| Formula | Symmetry | System | Functional | Remark | Result |
|---|---|---|---|---|---|
| w-aluminium nitride | - | defect pair of a N-site vacancy and Sc on the Al site, lowest-energy structure taken separately for each charge | HSE | not checked against measurements | relaxation volume ΔV<sub>rel</sub> of the 0 charge state 4.6 Å3; rate of change of formation energy with (001) in-plane biaxial tensile strain at charge 0 -173 meV/%; dE_f/dε for uniaxial stress ∥ [100] (ε > 0 in tension, q = 0, min. over orientations) -98 meV/%; strain sensitivity of the defect formation energy under [100] uniaxial tensile stress, signed maximum over orientations (q = 0) -43 meV/% |
| monoclinic HfO2 | P21/c | Ca on Hf's site, charge -1, spin 1/2, about C1 symmetry, nucleus: Hf with 7 O at 2.04 to 2.20 Å, 2.09 Å from the atom with the most spin | HSE | this charge is never the stable one; the isotropic part lacks core polarization | ¹⁷⁷Hf Fermi contact hyperfine interaction -21.6 MHz; dipolar ¹⁷⁷Hf hyperfine coupling constant T (A∥ = a<sub>iso</sub> + 2T) -0.81 MHz |